First-principles data

## a-SiO2 (1.4 free OH nm⁻²), etch step (*O)SiF3 + HF(g) + NH3(g) → *OH + NH3(g) + SiF4(g) (HF breaking the last Si-O back bond, with NH3 as the proton's relay; once the site has reacted with 2 HF), at the Si atom initially coordinated to three F at 1.56, 1.57 and 1.58 Å and one O at 1.59 Å, breaking the 1.59 Å bond, 1.45 nm² supercell
HSE06-D3(BJ)//r²SCAN+rVV10 with a ωB97M-V cluster correction results
remark: not checked against measurements; one patch of a glass that a learned potential made; one site of one small amorphous model; the surface is metastable, as it has a lower form
co-adsorption energy of the two reactant molecules (negative if bound): -1.38 eV
ΔE_rxn with reactants and products at infinite separation: 0.09 eV

## β-Si3N4(0001) with 6.0 OH and 6.0 NH per nm², etch step (*N)2(*NH)Si(OH) + HF(g) + NH3(g) → (*N)2(*NH)SiF + H2O(g) + NH3(g) (HF replacing OH, with NH3 as the proton's relay), 1.50 nm² cell
HSE06-D3(BJ)//r²SCAN+rVV10 with a CCSD(T) cluster correction results
remark: not checked against measurements; a proton is already shared or passed in the adsorbed state; the surface is metastable, as it has a lower form
co-adsorption energy of the two reactant molecules (negative if bound): -1.24 eV

## Si(100)-(2×1), with one H on each dimer atom, etch step (*Si)2(*SiH)SiF + HF(g) + H2O(g) → (*Si)2SiF2 + *SiH2 + H2O(g) (HF breaking the Si-Si dimer bond, with H2O as the proton's relay; doped with P; P in place of a subsurface Si, two bonds from the site), 1.18 nm² cell
HSE06-D3(BJ)//r²SCAN+rVV10 results
remark: not checked against measurements; a state is metallic, and so sensitive to the k-mesh; its electronic state is in doubt
co-adsorption energy of the two reactant molecules (negative if bound): -0.83 eV

## Ge(100)-(2×1) with one SH and one H on each dimer, all SH on the same side of the dimer row, etch step (*Ge)2(*GeH)Ge(SH) + H2O(g) + H2O(g) → (*Ge)2Ge(OH)(SH) + *GeH2 + H2O(g) (H2O breaking the Ge-Ge dimer bond, with a second H2O as the proton's relay), site Ge starting with bonds to S at 2.26 Å and to Ge at 2.45, 2.46, 2.50 Å, 1.28 nm² cell
HSE06-D3(BJ)//r²SCAN+rVV10 results
remark: not checked against measurements
co-adsorption energy of both molecules before reaction (negative if bound): -0.96 eV
ΔE (separated reactants → separated products): 0.07 eV
energy change from the separated reactants to the products as adsorbed, desorption not included: -0.28 eV
desorption energy (E_des) of the gas-phase product: 0.34 eV